DFT results

GaRhLi2 (space group No. 216), +2.4% biaxial strain in the (001) plane by DFT (LDA) => lowest optical phonon at the zone centre (negative if imaginary) 182.6 cm⁻¹
W3Ti5C2N2 (space group No. 5) by PET-OMat-S (machine-learned potential) => formation energy -0.70 eV/atom